First-principles data

1. the gas-phase reaction WF6(NH3) → WF6 + NH3: a collision-limit estimate on r2SCAN-D4//PBE0-D3(BJ) (remark: not checked against measurements) upper-limit estimate of log10(k_∞ / s⁻¹) at T = 200 °C 11.9, upper-limit estimate of log10(k_∞ / s⁻¹) at T = 300 °C 12.8
2. gas-phase reaction MoCl4(NCMe)2 → MoCl3(NCMe)2 + Cl, NCMe: acetonitrile: a collision-limit estimate on CCSD(T)//PBE0-D3(BJ) (remark: not checked against measurements; a ground state's spin is unsure) upper-limit estimate of log10(k_∞ / s⁻¹) at T = 200 °C -13.0, upper-limit estimate of log10(k_∞ / s⁻¹) at T = 300 °C -7.8, upper-limit estimate of log10(k_∞ / s⁻¹) at T = 400 °C -4.2
3. gas-phase reaction HfBr(NMe2)3 → Hf(NMe2)3 + Br: a collision-limit estimate on CCSD(T)//PBE0-D3(BJ) (remark: not checked against measurements) upper-limit estimate of log10(k_∞ / s⁻¹) at T = 200 °C -36.4, upper-limit estimate of log10(k_∞ / s⁻¹) at T = 300 °C -27.0, upper-limit estimate of log10(k_∞ / s⁻¹) at T = 400 °C -20.5
4. gas-phase reaction B(NCO)3 → B(NCO)2 + NCO: a collision-limit estimate on ωB97M(2)//PBE0-D3(BJ) (remark: not checked against measurements) upper-limit estimate of log10(k_∞ / s⁻¹) at T = 200 °C -42.3, upper-limit estimate of log10(k_∞ / s⁻¹) at T = 300 °C -31.6, upper-limit estimate of log10(k_∞ / s⁻¹) at T = 400 °C -24.0
5. gas-phase reaction SeMe(OiPr) → SeMe + OiPr: a collision-limit estimate on ωB97M(2)//PBE0-D3(BJ) (remark: not checked against measurements) upper-limit estimate of log10(k_∞ / s⁻¹) at T = 200 °C -7.5, upper-limit estimate of log10(k_∞ / s⁻¹) at T = 300 °C -2.9, upper-limit estimate of log10(k_∞ / s⁻¹) at T = 400 °C 0.3
6. gas-phase reaction Ge(NMe2)3(OH) → Ge(NMe2)3 + OH: a collision-limit estimate on ωB97M(2)//PBE0-D3(BJ) (remark: not checked against measurements) upper-limit estimate of log10(k_∞ / s⁻¹) at T = 200 °C -30.1, upper-limit estimate of log10(k_∞ / s⁻¹) at T = 300 °C -21.7, upper-limit estimate of log10(k_∞ / s⁻¹) at T = 400 °C -15.9
7. gas-phase reaction GaCl2(NSi2H6) → GaCl2 + NSi2H6, NSi2H6: disilylamido: a collision-limit estimate on ωB97M-V//PBE0-D3(BJ) (remark: not checked against measurements) upper-limit estimate of log10(k_∞ / s⁻¹) at T = 200 °C -22.1, upper-limit estimate of log10(k_∞ / s⁻¹) at T = 300 °C -14.8, upper-limit estimate of log10(k_∞ / s⁻¹) at T = 400 °C -9.7
8. gas-phase reaction HfCl3 → HfCl2 + Cl: a collision-limit estimate on CCSD(T)//PBE0-D3(BJ) (remark: not checked against measurements) upper-limit estimate of log10(k_∞ / s⁻¹) at T = 200 °C -37.5, upper-limit estimate of log10(k_∞ / s⁻¹) at T = 300 °C -28.1, upper-limit estimate of log10(k_∞ / s⁻¹) at T = 400 °C -21.5
9. gas-phase reaction W(CO)5(OH2) → W(CO)5 + H2O: a collision-limit estimate on ωB97M-V//PBE0-D3(BJ) (remark: not checked against measurements) upper-limit estimate of log10(k_∞ / s⁻¹) at T = 200 °C 7.0, upper-limit estimate of log10(k_∞ / s⁻¹) at T = 300 °C 8.6, upper-limit estimate of log10(k_∞ / s⁻¹) at T = 400 °C 9.8
10. gas-phase reaction Pd(PMe3)2 → Pd(PMe3) + PMe3: a collision-limit estimate on PBE0-D3(BJ) (remark: not checked against measurements) upper-limit estimate of log10(k_∞ / s⁻¹) at T = 200 °C 0.2, upper-limit estimate of log10(k_∞ / s⁻¹) at T = 300 °C 3.3, upper-limit estimate of log10(k_∞ / s⁻¹) at T = 400 °C 5.5
11. gas-phase reaction RuF2 → RuF + F: a collision-limit estimate on PBE0-D3(BJ) (remark: not checked against measurements; spin-orbit coupling is treated only roughly) upper-limit estimate of log10(k_∞ / s⁻¹) at T = 200 °C -39.8, upper-limit estimate of log10(k_∞ / s⁻¹) at T = 300 °C -30.0, upper-limit estimate of log10(k_∞ / s⁻¹) at T = 400 °C -23.1
12. gas-phase reaction GeCl2(NH2)2 → GeCl(NH2)2 + Cl: a collision-limit estimate on PBE0-D3(BJ) (remark: not checked against measurements) upper-limit estimate of log10(k_∞ / s⁻¹) at T = 200 °C -26.1, upper-limit estimate of log10(k_∞ / s⁻¹) at T = 300 °C -18.5, upper-limit estimate of log10(k_∞ / s⁻¹) at T = 400 °C -13.2